Calculated properties

C13H15NO5 [#2] by r2SCAN+rVV10 → mean electron mass 6.60 electron masses
CdRb2S8U3 [#160] by r2SCAN+rVV10 → mean electron mass 2.70 electron masses
Cl6CoCuTl [#1] by r2SCAN+U+rVV10 → mean electron mass 7.00 electron masses
Ac4N2SeTe2 [#12] by r2SCAN+rVV10 → mean electron mass 0.80 electron masses
As4Na4Sr3 [#71] by r2SCAN+rVV10 → mean electron mass 0.54 electron masses
Tm2Te3 (thulium(III) telluride) [#70] by r2SCAN+rVV10 → mean electron mass 0.32 electron masses
AsBrCs6O5 [#216] by r2SCAN+rVV10 → mean electron mass 0.40 electron masses
AgLiSe [#31] by r²SCAN → mean electron mass 0.23 electron masses